MgAu2O4 (C2/c), neutral Au vacancy, 28-atom cell by HLE17 => net spin moment of the cell 3 μB, largest spin moment on one atom 0.775 μB
cubic BaZrO3 (Pm-3m), Si substituting for O, 4.17% Si by r2SCAN => net spin moment of the cell 2 μB